{"compound": "gaseous Co2(CO)8", "system": "name: dicobalt octacarbonyl", "method": "B2GP-PLYP-D3(BJ)//ωB97X-D3(BJ)", "remark": "not checked against measurements", "anion vertical detachment energy [eV]": 2.62}
{"compound": "gaseous MnCp(CO)(CNMe)", "system": "name: carbonyl(cyclopentadienyl)(methyl isocyanide)manganese", "method": "r2SCAN-D4//ωB97X-D3(BJ)", "remark": "not checked against measurements", "anion vertical detachment energy [eV]": 1.73}